Calculated properties

| Crystal | Space group | System | Method | Remark | Magnetization M [μ_B/atom] |
|---|---|---|---|---|---|
| AlFe₂Ga₃O₈ | R3̄m | - | AM05+SOC | not the ground state | 0.57 |
| rock-salt CrN | - | - | WC | - | 1.23 |
| Co₃Ni₅ | P2/m | - | HSE06 | doubtful: the cell isn't fully relaxed | 1.32 |
| MoRhNi | P63/mmc | on the lattice of TaRhNi | LDA | - | 0.00 |
| Co2Ni3Ag | P4/mmm | -1.5% biaxial strain in the (001) plane | rVV10 | - | 0.84 |
| Mn₂SiSnY | Cmcm | - | AM05 | - | 1.09 |
| Ga₄Mn | Im3̄m | +1% (001) biaxial strain | HISS | - | 0.00 |
| Co₂FeHf₃Pt₆ | C2/m | - | WC | - | 0.30 |